At the r²SCAN ΔSCF on r²SCAN+rVV10 geometries level, a C atom (bonded to H, 2 C and Co; one of 5 alike) of intact adsorbed CoCp(CO)2 on a-Al₂O₃ (7.2 F/nm²) (adsorbed at a surface density of 0.90 × 10¹⁴ per cm²) (remark: not checked against measurements; one small patch, and a learned potential made the glass; the surface is metastable, as it has a lower form; a bond of the surface opens) shows a core-level C 1s binding-energy shift (relative to C bonded to H, 2 C and Co in gaseous CoCp(CO)2) of 0.22 eV and an initial-state part of the C 1s shift (relative to C bonded to H, 2 C and Co in gaseous CoCp(CO)2) of 0.94 eV. According to r²SCAN molecular dynamics, one impact of a neutral 50 eV Ar atom on initially bare monoclinic HfO2(-111), after adding 10.7 HF per nm² (incidence: normal, impact parameters: 1.26 Å (H, 0.3 Å deep) and 1.79 Å (F, 0.2 Å deep), slab temperature: 0 K, depth origin: topmost host atom, positive downward) (remark: one trajectory, not a mean) has a depth of the projectile (at 0.8 fs) of -2.54 Å, a depth of the projectile (at 5 fs) of -1.89 Å, a depth of the projectile (at 9.2 fs) of -1.24 Å, a depth of the projectile (at 13.5 fs) of -0.59 Å, a depth of the projectile (at 17.9 fs) of 0.06 Å and a depth of the projectile (at 22.5 fs) of 0.70 Å. According to rev-vdW-DF2, the reaction AlH* → Al* + H* on Al/Ru-terminated RuAl(110) has a Al-H distance in the transition state (breaking bond) of 2.25 Å, a magnitude of the transition state's imaginary frequency (rigid slab) of 377 cm-1 and a net Bader charge on the adsorbate in the transition state of 0.82 e. According to LAK on r²SCAN geometries, a Zn atom (bonded to 3 O; 3.97 Å from the defect) at interstitial H (charge -1; as a hydroxyl; nearest metals Ga at 2.4 Å, Ga at 2.4 Å, Zn at 2.6 Å, Ga at 3.2 Å and Ga at 3.3 Å) in amorphous phase of InGaZnO₄ (3 K/ps quench) (remark: such values missed their lab check; a learned potential made the glass; it may ionize in a larger cell; metals trap two of the electrons, and in HSE06 such forms are almost never as stable as charge +1) has a quadrupole coupling C_Q of ⁶⁷Zn of 53.0 MHz. At the rev-vdW-DF2 level, the reaction SiCl4* → SiCl3* + Cl* on Si-terminated tetragonal MoSi2(112) precovered with 8.1 Cl per nm² (1.24 nm² cell) (remark: this method missed its lab check on clean surfaces' barriers; the layer has a lower arrangement that the search missed; the saddle has no imaginary mode on a rigid slab; the surface itself rearranges; the layer rearranges into a higher form than its reference, and a lower one may exist; may include a further rebuilding of the surface; the saddle is mainly another motion than the bond's breaking) shows an energy of the transition state relative to the gas-phase reactant of 2.12 eV and an energy of the transition state less that on the clean surface, both relative to the gas of 1.71 eV. At the r²SCAN+rVV10 level, the reaction Si-H + HBr → Si-Br + H2 of one molecule with one Si-H bond in a-SiCN:H with 21 at.% H (modeled as Si₄₆N₃₂C₂₆H₂₈) (at one 1.5 Å bond picked as typical, with the attacked Si bonded to H at 1.50, C at 1.78, C at 1.82 and C at 1.97 Å, and the leaving H to 1 Si, with the molecule beside it, before it reacts) (remark: the glass is a bond-switching model) shows a distance from the attacked Si to the leaving H of 1.49 Å, a distance from the attacked Si to the molecule's Br of 4.07 Å, a distance from the molecule's Br to the transferred H of 1.48 Å and a distance from the leaving H to the transferred H of 2.66 Å. According to ωB97M-V/SMD//B3LYP-D4 with no outer waters, the aqueous conversion of [Hf(C6H4NO2)(OH)3(H2O)2] (capped octahedral, singlet, ligand bound by 1 carboxyl O and 1 ring N) to [Hf(C6H4NO2)(OH)3(H2O)] (octahedral, singlet, ligand bound by 1 carboxyl O and 1 ring N) (balanced by liquid water; ligand, in any protonation state: picolinate) (remark: not checked against measurements) has a standard Gibbs energy change at 25 °C of -17.4 kJ/mol. According to HISS, N substituting for S in zinc-blende ZnS (net spin moment: 1 μB for charge 0, 0 μB for charge -1) (remark: such values missed their lab check) has a vertical emission energy if radiative (electron capture at charge 0) of 1.19 eV and a vertical photoionization energy (hole release from charge 0) of 2.73 eV. At the harmonic transition-state theory on RPBE//rev-vdW-DF2 level, the reaction CH3CH2I* → C2H5* + I* on Ru(0001) precovered with 1.3 dmbd per nm² (1.59 nm² cell, dmbd: 2,3-dimethylbutadiene) (remark: further bonds break past the saddle) shows a log10 of the forward rate constant in s⁻¹ (200 °C) of 11.2, a log10 of the forward rate constant in s⁻¹ (300 °C) of 11.5, a log10 of the forward rate constant in s⁻¹ (400 °C) of 11.7 and a log10 of the backward rate constant in s⁻¹ (300 °C, per site at unit coverages) of 1.6. At the one-shot HSE06 on r²SCAN+rVV10 orbitals and geometries level, a free-standing (001) slab of polar orthorhombic (Pca21) Hf₀.₅Zr₀.₅O₂ with 6 cation layers (polar axis c, Hf and Zr in alternating planes, 1×2 cell, with 2 OH⁻ on the positive face and 2 H⁺ on the negative face, doped with 1 Ba for Hf and 1 O vacancy per 53 Å² cell, dopants in the outermost cation layer at the negative face) (remark: not checked against measurements; sensitive to the arrangement of H; the k-mesh can miss a band edge) shows an ionisation energy (polarization's positive face) of 7.54 eV, an ionisation energy (polarization's negative face) of 7.11 eV, an electron affinity (polarization's positive face) of 2.20 eV, an electron affinity (polarization's negative face) of 1.77 eV and a computed band gap (counting any surface states) of 5.34 eV. According to PBEsol ΔSCF on r²SCAN+rVV10 geometries, a surface O atom (bonded to 5 Mg, and to Al of the adsorbate; 0.3 Å above the adsorbate-free surface's top heavy atom) beside intact adsorbed AlMe2(OiPr) on pristine MgO (100) facet (adsorbed at a surface density of 0.71 × 10¹⁴ per cm²) (remark: its lab check passed, but had no case like this) has a core-level O 1s binding energy (from the vacuum level of the adsorbate-free surface, calibrated to one measured line) of 534.95 eV and a core-level O 1s binding-energy shift (relative to the substrate's own line) of 0.91 eV. According to LAK on r²SCAN geometries, a Ga atom (bonded to 4 O; 3.08 Å from the defect) at an O vacancy holding one H (charge -1; as H on metal; the missing O was bonded to 4 In; nearest metals In at 1.8 Å, In at 1.9 Å, In at 2.1 Å, In at 2.8 Å and Ga at 3.7 Å) in amorphous In-Ga-Zn oxide (In:Ga:Zn = 5:1:3) (remark: such values missed their lab check; a learned potential made the glass; it may ionize in a larger cell; metals trap two of the electrons, and in HSE06 such forms are almost never as stable as charge +1) has a quadrupole coupling C_Q of ⁷¹Ga of -16.6 MHz.